Simulation summary

We ran r2SCAN+rVV10 on PbSnO3 (lead tin oxide) (space group R-3) and found that its theoretical density is 7.602 g/cc, its mean nearest-neighbour distance is 2.111 Å, its length of lattice vector a is 5.454 Å, its lattice parameter c is 19.02 Å and its shortest interatomic distance involving Pb is 2.278 Å. In experiments on PbSnO3 (phase not stated), the density is 8.1 g/cm³. We ran r2SCAN on Ba6Bi3Se2 (barium bismuth selenide) (space group I4/mmm) and found that its theoretical density is 5.189 g/cc, its mean nearest-neighbour distance is 3.224 Å, its length of lattice vector a is 6.131 Å, its lattice parameter c is 27.39 Å and its mean Se-site bond distance (CN = 5) is 3.087 Å. We ran PBEsol on Co3FeNi2 (space group P3m1) and found that its theoretical density is 9.225 g/cc, its mean nearest-neighbour distance is 2.442 Å, its length of lattice vector a is 2.454 Å, its lattice parameter c is 12.08 Å and its mean Fe-site bond distance (CN = 12) is 2.472 Å. We ran rev-vdW-DF2 on ScCl3 (space group P21/c) (at 8 GPa) and found that its theoretical density is 3.324 g/cc, its mean nearest-neighbour distance is 2.471 Å and its mean Sc-site bond distance (CN = 4) is 2.463 Å. As measured, ScCl3 (D0_5 type, R-3) at ambient pressure has a density of 2.39 g/cm³. We ran r2SCAN on Fe2Ru5Si (iron ruthenium silicide) (space group Pbam) (remark: not the ground state) and found that its theoretical density is 10.33 g/cc, its mean nearest-neighbour distance is 2.472 Å, its length of lattice vector a is 5.154 Å, its b is 9.967 Å, its lattice parameter c is 4.037 Å and its mean radius of the first coordination shell around the ruthenium site is 2.682 Å. We ran HSE06 on KHF2 (space group P63/mmc) and found that its theoretical density is 1.860 g/cc, its mean nearest-neighbour distance is 1.520 Å, its length of lattice vector a is 4.079 Å, its lattice parameter c is 9.675 Å and its mean K-site bond distance (CN = 6) is 2.684 Å. Experimentally, KHF2 (I4/mcm) has a density of 2.37 g/cm³. When the Ti-Co-Rh-Al compound Ti3Co3RhAl (space group C2221) is calculated with r2SCAN, the theoretical density is 6.991 g/cc, the mean nearest-neighbour distance is 2.547 Å, the length of lattice vector a is 5.993 Å, the b is 11.94 Å, the lattice parameter c is 5.978 Å and the mean Rh-site bond distance (CN = 8) is 2.605 Å. When W2Sn3Se10 (space group C2/m) is calculated with r2SCAN+rVV10, the theoretical density is 6.789 g/cc, the mean nearest-neighbour distance is 2.583 Å, the length of lattice vector a is 34.03 Å, the b is 3.641 Å, the lattice parameter c is 5.980 Å and the conventional-cell β is 92.22 degrees. We ran PBEsol on LaFeSi (lanthanum iron silicide) (space group P4/nmm) and found that its theoretical density is 6.435 g/cc, its mean nearest-neighbour distance is 2.531 Å, its length of lattice vector a is 4.050 Å, its lattice parameter c is 7.012 Å and its mean Fe-site bond distance (CN = 4) is 2.305 Å. As measured, LaFeSi (P4/nmm) has a = 4.062, c = 7.179 Å (PbFCl type). We ran r2SCAN on the La-Pt-Ni compound LaPt2Ni (space group P4/mmm) and found that its theoretical density is 13.79 g/cc, its mean nearest-neighbour distance is 2.895 Å, its length of lattice vector a is 4.094 Å, its lattice parameter c is 4.223 Å and its mean La-site bond distance (CN = 12) is 2.926 Å. When SrPbO3 (space group R-3c) is calculated with HSE06, the theoretical density is 7.781 g/cc, the mean nearest-neighbour distance is 2.216 Å, the length of lattice vector a is 5.959 Å, the lattice parameter c is 14.27 Å and the mean Pb-site bond distance (CN = 6) is 2.152 Å. Experimentally, SrPbO3 (perovskite, Pnma) has a density of 7.828 g/cm³ (from unit-cell volume). When Cr5Ge (chromium germanide) (space group Cmmm) is calculated with r2SCAN, the theoretical density is 7.939 g/cc, the mean nearest-neighbour distance is 2.420 Å, the length of lattice vector a is 3.997 Å, the b is 8.634 Å, the lattice parameter c is 4.032 Å and the mean Ge-site bond distance (CN = 14) is 2.646 Å. We ran r2SCAN on the Pt-Au-Cd compound Pt3AuCd4 (space group P4/mmm) (remark: doubtful) and found that its theoretical density is 14.56 g/cc and its lattice parameter c is 15.64 Å. We ran r2SCAN on the Mo-Fe-Pt compound Mo2FePt9 (space group P4/mmm) and found that its theoretical density is 18.30 g/cc, its mean nearest-neighbour distance is 2.762 Å, its length of lattice vector a is 3.922 Å, its lattice parameter c is 11.82 Å and its mean Mo-site bond distance (CN = 12) is 2.780 Å. When Y2NiZnO6 (space group R-3) is calculated with HSE06, the theoretical density is 6.149 g/cc, the mean nearest-neighbour distance is 1.949 Å, the length of lattice vector a is 5.438 Å, the lattice parameter c is 12.59 Å and the mean Ni-site bond distance (CN = 6) is 1.855 Å. When W3NbS2Se4Te2 (space group P3m1) is calculated with r2SCAN+D3(BJ), the theoretical density is 8.315 g/cc, the mean nearest-neighbour distance is 2.566 Å, the length of lattice vector a is 3.353 Å, the lattice parameter c is 26.25 Å and the mean Nb-site bond distance (CN = 6) is 2.574 Å. We ran r2SCAN on Sn5STe4 (space group Imm2) and found that its theoretical density is 5.979 g/cc, its mean nearest-neighbour distance is 2.970 Å, its length of lattice vector a is 4.404 Å, its b is 31.30 Å, its lattice parameter c is 4.577 Å and its mean radius of the first coordination shell around the tin site is 3.136 Å. When V5CN4 (space group R-3m) is calculated with r2SCAN, the theoretical density is 6.146 g/cc, the mean nearest-neighbour distance is 2.043 Å, the length of lattice vector a is 2.908 Å, the lattice parameter c is 35.72 Å and the mean V-site bond distance (CN = 6) is 2.059 Å. When MgNb5O12 (space group C2) is calculated with r2SCAN, the theoretical density is 3.983 g/cc, the mean nearest-neighbour distance is 1.911 Å, the length of lattice vector a is 10.89 Å, the b is 9.635 Å, the lattice parameter c is 5.781 Å and the conventional-cell β is 110.7 degrees. We ran PBEsol on HfMn2P2 (hafnium manganese phosphide) (space group I4/mmm) and found that its theoretical density is 9.133 g/cc, its mean nearest-neighbour distance is 2.327 Å, its length of lattice vector a is 3.794 Å, its lattice parameter c is 8.851 Å and its mean Hf-site bond distance (CN = 16) is 2.914 Å. We ran HSE06 on MgMn3SeTe3 (space group Amm2) (remark: not the ground state) and found that its theoretical density is 4.307 g/cc, its mean nearest-neighbour distance is 2.690 Å, its length of lattice vector a is 4.463 Å, its b is 8.925 Å, its lattice parameter c is 12.60 Å and its mean Mn-site bond distance (CN = 4) is 2.724 Å. We ran r2SCAN on Ir3Pd2 (space group I4/mmm) and found that its theoretical density is 18.04 g/cc, its mean nearest-neighbour distance is 2.704 Å, its length of lattice vector a is 2.736 Å, its lattice parameter c is 19.42 Å and its mean Pd-site bond distance (CN = 12) is 2.754 Å. We ran HSE06 on Mg2HgCdTe4 (magnesium mercury cadmium telluride) (space group P3m1) and found that its theoretical density is 5.238 g/cc, its mean nearest-neighbour distance is 2.812 Å, its length of lattice vector a is 4.610 Å, its lattice parameter c is 15.02 Å and its mean Cd-site bond distance (CN = 4) is 2.839 Å. When CuZn2AlTe4 (copper zinc aluminum telluride) (space group Ama2) is calculated with HSE06, the theoretical density is 5.364 g/cc, the mean nearest-neighbour distance is 2.598 Å, the length of lattice vector a is 8.610 Å, the b is 8.606 Å and the lattice parameter c is 12.23 Å.